Calculated properties

δ′-SrSiO3 (space group P21/c), (10-2) surface by DFT (r2SCAN) -> semilocal ionization energy 5.63 eV, semilocal EA 0.15 eV
Ag2CdGeSe3S(11-2) slab (space group Cm) by r2SCAN+rVV10 -> semilocal ionization energy 5.49 eV, semilocal EA 4.98 eV
CuGa3As2Se2(114) slab (space group P-4m2) by r2SCAN+rVV10 -> semilocal ionization energy 4.82 eV, semilocal EA 4.36 eV
Cs2NaAlP2(100) slab (space group Ibam) by r2SCAN+rVV10 (remark: a learned potential puts a cut that couldn't be used 0.11 J/m² lower) -> semilocal ionization energy 2.33 eV, semilocal EA 0.57 eV
LiGe3AsTe5(21-310) slab (space group R3m), atoms: as cut by r2SCAN+rVV10 -> semilocal ionization energy 4.80 eV, semilocal EA 4.16 eV
alpha-Ga4GeO8(010) slab by r2SCAN+rVV10 -> semilocal ionization energy 7.34 eV, semilocal EA 4.24 eV
Mn2Ge3O8(100) slab (space group C2/m), atoms: as cut by r2SCAN+U+rVV10 -> semilocal ionization energy 2.67 eV, semilocal EA 0.41 eV
Bi2Mg2Te5(0001) slab (space group P-3m1), against: Si by r2SCAN+rVV10 -> semilocal ionization energy 4.80 eV, semilocal EA 4.06 eV
CsTmHgS3(130) slab (space group Cmcm) by r2SCAN+rVV10 (remark: 4f levels left out) -> semilocal ionization energy 5.09 eV, semilocal EA 2.65 eV
MgHg2Se3(010) slab (space group Cc) by r2SCAN+rVV10 -> semilocal ionization energy 5.93 eV, semilocal EA 5.36 eV
TlTbSe2(10-14) slab (space group R-3m), against: GaAs by r2SCAN+rVV10 (remark: 4f levels left out) -> semilocal ionization energy 4.22 eV, semilocal EA 2.79 eV
stannite-type silver zinc tin sulfide(102) slab, against: GaAs by r2SCAN+rVV10 -> semilocal ionization energy 5.89 eV, semilocal EA 5.24 eV
double perovskite cesium sodium scandium chloride(111) slab, atoms: as cut, against: water by r2SCAN+rVV10 -> semilocal ionization energy 5.47 eV, semilocal EA 1.07 eV, height of the semi-local DFT conduction band edge above the water reduction level at pH 7 2.96 eV, VBM depth below the O₂/H₂O level at pH 7 (semi-local functional) 0.21 eV, limiting driving force for water splitting at pH 7 (semilocal DFT) 0.21 eV
cubic BaSnO3 (space group Pm-3m), (100) surface, against: InP by DFT (r2SCAN) (remark: from the mean of two faces 2.0 eV apart) -> semilocal ionization energy 5.00 eV, semilocal EA 3.44 eV [observed: BaSnO3 (Pm-3m): ionisation energy = 7.01 eV, electron affinity = 3.91 eV]
CaLa2WO7(100) slab (space group P2_1/c) by r2SCAN+rVV10 -> semilocal ionization energy 4.56 eV, semilocal EA 1.09 eV
Rb2TiBr4F2(101) slab (space group I4/mmm), atoms: as cut by r2SCAN+rVV10 -> semilocal ionization energy 6.11 eV, semilocal EA 4.33 eV
magnesium indium telluride (MgIn2Te4) (space group I-4), (102) surface, atoms: as cut by r2SCAN+rVV10 -> semilocal ionization energy 5.24 eV, semilocal EA 3.55 eV
InNb3O9(10-2) slab (space group P2_1/m) by r2SCAN+rVV10 (remark: about 0.4 eV less on a face of like energy; the crystal distorts in a learned potential) -> semilocal ionization energy 7.90 eV, semilocal EA 4.85 eV
HgBeTe2(110) slab (space group I-42d) by r2SCAN+D3 -> semilocal ionization energy 5.23 eV, semilocal EA 3.76 eV
Sc6WO12 (space group R-3), (0001) surface by DFT (r2SCAN) -> semilocal ionization energy 7.04 eV, semilocal EA 3.41 eV
AgSi2P3(010) slab (space group Cc), against: water by r2SCAN+rVV10 -> semilocal ionization energy 4.98 eV, semilocal EA 4.55 eV
KMgP(100) slab (space group P4/nmm), against: water by r2SCAN+rVV10 (remark: about 0.5 eV less on a face of like energy) -> semilocal ionization energy 3.78 eV, semilocal EA 1.29 eV
ordered CdTe0.2S0.8(100) slab (space group Cm) by DFT (r2SCAN) -> semilocal ionization energy 5.55 eV, semilocal EA 4.72 eV
Y2ScN3(10-12) slab (space group P-3m1) by DFT (r2SCAN) -> semilocal ionization energy 3.45 eV
HfZrO4 (space group P21/c), (11-1) surface by DFT (r2SCAN) -> semilocal ionization energy 7.67 eV, semilocal EA 3.40 eV
SrAl2Sb2O7(11-20) slab (space group R32) by r2SCAN+rVV10 -> semilocal ionization energy 6.32 eV, semilocal EA 2.68 eV
Bi6TeO12 (space group R-3), (11-20) surface by r2SCAN+rVV10 -> semilocal ionization energy 5.10 eV, semilocal EA 2.27 eV
stannite CZGS(102) slab (space group I-42m) by r2SCAN+rVV10 -> semilocal ionization energy 5.39 eV, semilocal EA 4.43 eV
K2MoF5(001) slab (space group Pnma) by r2SCAN+rVV10 (remark: the crystal distorts in a learned potential) -> semilocal ionization energy 3.35 eV, semilocal EA 0.31 eV
CaFe2O4-type calcium gallate(001) slab, atoms: as cut by r2SCAN+rVV10 -> semilocal ionization energy 8.35 eV, semilocal EA 4.24 eV
CuAlTeSe (space group Cc), (010) surface, atoms: as cut, against: CdTe by r2SCAN+rVV10 -> semilocal ionization energy 4.91 eV, semilocal EA 3.36 eV
LaBiO2I2 (space group Pmma), (001) surface by r2SCAN+rVV10 -> semilocal ionization energy 6.73 eV, semilocal EA 3.80 eV